DFT results

Crystal; Space group; Functional; ΔEf [eV atom⁻¹]
Ti2MoC2; No. 187; r2SCAN; -0.61